Calculated properties

C6H3I2NSe3 (P-1, No. 2)
functional: r²SCAN+D3(BJ)
theoretical band gap: 0.4 eV

ThZrTiO6 (Cm)
functional: DD-RSH-CAM+SOC
theoretical band gap: 6.4 eV

NpSi2 (C2/c, No. 15), +3% biaxial strain in the (001) plane
functional: HSE06 hybrid DFT
theoretical band gap: 0.0 eV

FeNi7B4 (Cmm2)
functional: HSE12
theoretical band gap: 0.0 eV